Calculated properties

When subsurface interstitial H under the Si-terminated PtSi(011) surface (axes b < a < c, 1.3 H atoms/nm², most stable site 2.37 to 4.73 Å deep) is calculated with BEEF-vdW on rescaled rev-vdW-DF2 geometries (remark: the same calculation in rev-vdW-DF2 missed its lab check on pure metals; reference state: run without spin, though it may be magnetic), the energy relative to H on the surface is 2.15 eV.